La5Bi4Te (Immm) by r2SCAN+rVV10 => Te-site Vzz 2.00 ×10²¹ V/m², η of the EFG at Te 0.32